First-principles data

Task: estimate the r2SCAN+rVV10 result for the Pt(111)/wz-Al0.67Sc0.33N(0001)/Pt(111) heterostructure under short-circuit conditions (8 cation planes thick, ordered alloy with zigzag chains of the rarer cation, fcc Pt strained to fit the film, abrupt single-domain model, polarized from bottom to top, with one N vacancy in the outermost layer at the bottom interface, one per 55 Å², neutral cell, planes counted from the interface that the polarization points away from) (remark: not checked against measurements).
Answer: polar cation–anion off-centring along the film normal in cation layer 7 0.52 Å and polar cation–anion off-centring along the film normal in cation layer 8 0.57 Å